compound	space group	system	theory	remark	result	expt.
Cu2CdSiSeS3	Cm, no. 8	chromium-on-copper substitution, in the growth that favours it most	r2SCAN with HSE06 band edges	further charges may be stable	ΔEf(q = +1) with the Fermi energy at the VBM 0.41 eV; ΔEf(q = 0) with the Fermi energy at the VBM 1.44 eV; ΔEf(q = -1) with the Fermi energy at the VBM 4.04 eV	-
BaPtTaO6	P312, no. 149	(11-22) surface plane, terminated by half a plane of O, with O, half a plane of O and BaPtTa beneath	r2SCAN	-	Δz of surface O (positive away from the slab center) -0.10 Å	-
Gd0.5Lu1.5O3	Ia-3, no. 206	disordered solid solution	r2SCAN	-	site-averaged size of the atomic-sphere spin moment on gadolinium 6.84 Bohr magnetons	-
rock-salt magnesium selenide	-	copper-on-magnesium substitution	r2SCAN with HSE06 band edges	further charges may be stable	(0/-1) thermodynamic transition level above the valence band edge 1.60 eV; (0/-1) thermodynamic transition level below the conduction band edge 1.05 eV	-
Ca2PdGe3	P6/mmm, no. 191	neutral germanium vacancy, Ge-rich	r2SCAN	-	formation enthalpy 1.9 eV	-
Ba3SrSb2O9	P-1	O vacancy, site 2i at 0.05 0.56 0.23	HSE06	further charges may be stable	(+2/0) thermodynamic transition level above the valence band edge 2.91 eV; (+2/0) thermodynamic transition level below the conduction band edge 2.22 eV	-
C10H10LiNO3	C2	-	HSE06	-	theoretical band gap energy Eg of the free-standing monolayer 3.07 eV	-
ordered GeTe0.5Se0.5	Pm, no. 6	-	r2SCAN+rVV10	-	DOS(EF) (with SOC) 0.004 per eV per atom	-
zinc-blende boron nitride	-	diffusion of interstitial tin, +2 charge state	RPA+ on HSE06's orbitals	this method missed its lab check	migration energy for three-dimensional diffusion 7.07 eV	-
orthorhombic bismuth selenide	Pnma, no. 62	vanadium-on-bismuth substitution, site 4c at 0.34 0.25 0.96, in the growth that favours it most	r2SCAN+rVV10 with HSE06 band edges	-	defect formation energy with EF halfway between the VBM and CBM 1.20 eV	-
scandium(III) sulfide	C2/m, no. 12	sulfur self-interstitial	HSE06	further charges may be stable	(+2/0) thermodynamic transition level above the valence band edge 0.27 eV; (+2/0) thermodynamic transition level below the conduction band edge 1.64 eV	-
Sr2ZrTaO6	C2/m, no. 12	(20-1) surface plane, terminated by half a plane of Zr, with 2 O beneath	r2SCAN	-	Δz of surface Zr (positive away from the slab center) -0.58 Å	-
YRh4Si2	Pnma, no. 62	(100) surface plane, Rh-terminated, with Y beneath	r2SCAN	-	surface energy 2.1 J/m^2	-
α-quartz germanium dioxide	P3_121, no. 152	nitrogen-on-oxygen substitution	HSE06	-	(+1/0) thermodynamic transition level above the valence band edge 1.42 eV; (+1/0) thermodynamic transition level below the conduction band edge 4.05 eV; (0/-1) thermodynamic transition level above the valence band edge 3.51 eV; (0/-1) thermodynamic transition level below the conduction band edge 1.96 eV	-
BiN2F3	P2_1/m, no. 11	(10-4) surface plane, terminated by 3 F (out of BiN2F3), with BiN2 (out of BiN2F3) and BiN2F3 beneath, from the bulk band edges	HSE06	-	electron affinity χ 2.5 eV	-
cuprous oxide	Cmcm, no. 63	(021) surface plane, terminated by half a plane of Cu, with Cu and O beneath, from the bulk band edges	r2SCAN	-	IP 4.9 eV	Cu2O (Pn-3m): ionisation energy 5.15 eV (photoemission threshold)
Er3CuSnS7	P63	Sb on Sn's site	r2SCAN with HSE06 band edges	-	FWHM at 300 K of the luminescence from electron capture by a centre of charge +1 0.43 eV	-
monoclinic ZrO2	P21/c	Sr on Zr's site next to Ta on Zr's site	HSE06	the host may rearrange around Sr_Zr–Ta_Zr(+1)	metastable (+1/0) thermodynamic transition level above the valence band edge 1.20 eV; metastable (+1/0) thermodynamic transition level below the conduction band edge 4.01 eV	-
ordered Zr0.75Ti0.25N	R-3m, no. 166	-	r2SCAN	-	ΔEf -1.9 eV/atom	-
PrAsSe	P4/nmm, no. 129	(101) surface plane, Se-terminated, with As beneath	r2SCAN	-	mean in-plane tensile surface stress 1.7 N/m	-
MgHgCd2Se4	I-42m, no. 121	(110) surface plane, Cd2Se2-terminated, with MgHgSe2 beneath, from the bulk band edges	HSE06	-	electron affinity χ 4.7 eV	-
RbIO4	I41/a	interstitial H, in equilibrium with the phases into which the crystal would decompose	r2SCAN with HSE06 band edges	-	ΔEf(q = +1) with the Fermi energy at the VBM -1.62 eV; ΔEf(q = 0) with the Fermi energy at the VBM 1.18 eV; ΔEf(q = -1) with the Fermi energy at the VBM 4.02 eV	-
cubic copper nitride	-	chromium-on-copper substitution, in equilibrium with the phases into which the crystal would decompose	r2SCAN with HSE06 band edges	-	ΔEf(q = 0) with the Fermi energy at the VBM 1.98 eV; ΔEf(q = -1) with the Fermi energy at the VBM 3.73 eV	-
ScPtZn2	Pmmn, no. 59	(021) surface plane, PtZn-terminated, with ScZn beneath	r2SCAN	-	work function Φ 4.2 eV	-